Computed values

Crystal, Symmetry, Functional, Result
Cr2InO12Sc3, Amm2, r2SCAN, 50th-percentile optical transition energy 5.772 eV; ΔH_mix relative to In2CrO6 (I-42m) and Sc2CrO6 (I-42m) 8.421 meV/atom
Fe6Co5Ni, P-3m1, r2SCAN, density of states within about 0.4 eV of the Fermi energy 0.622 states/eV per atom; spin polarization P close to the Fermi level -56.61 %; maximum local spin moment 3.114 μB